DFT results

Within GGA-PBEsol, Mg3HgTe4 (Pm) (remark: without LO-TO splitting) is found to have an ω_max(Γ) of 264 cm⁻¹.
Within HISS+SOC, LuYInGa (P4mm) is found to have a calculated electronic band gap of 0.00 eV.
Within rVV10, tetradymite-type Bi2Te2Se (R-3m) (shear strain of +5.4% between the [11-20] and [1-100] directions) is found to have a softest optical mode frequency at q = 0 (negative if unstable) of 33.67 cm⁻¹.
Within PET-OMat-S (machine-learned potential), RuNiGaSi (Pmmm) is found to have a softest optical mode frequency at q = 0 (negative if unstable) of 108.1 cm⁻¹.
M-YTaO4 (C2/c) (+3% uniaxial strain along [100]) was studied in HSE06+BSE, where its Eb (lowest direct exciton) equals 0.825 eV, its EX (lowest bright state) equals 5.481 eV and its refractive index at 589 nm including excitonic effects equals 2.151.
Within r²SCAN, KAuH2 (R-3m) is found to have a CBM effective mass of 0.54 m₀.
Within HSE, ordered Lu2Te1.5S1.5 (Pm) is found to have a frequency of the highest optical mode at Γ in the computed cell of 294.8 cm⁻¹.
MoGe (Pm-3m) was studied in RPA@r2SCAN, where its E_form equals 0.11 eV per atom.
Within BEEF-vdW, ordered PdSe0.75S1.25 (P3m1) is found to have an E_form of -0.18 eV per atom.
Within GGA-PBEsol, Ge5Si2C (Cmm2) is found to have a volume of 18.8 Å³ per atom.
BaPbCu4O6 (C2/m) was studied in SCAN (remark: doubtful: it includes the strain energy of another functional's geometry), where its mixing energy relative to BaCu2O3 and PbCu2O3 in the Cmmm structure equals 0.430 meV per atom.
Within G0W0+BSE, Sr2YSbO6 (C2/m) (at the lattice parameters of Sr2ScSbO6) is found to have an Eb (lowest direct exciton) of 0.671 eV and a refractive index at 589 nm including excitonic effects of 1.893.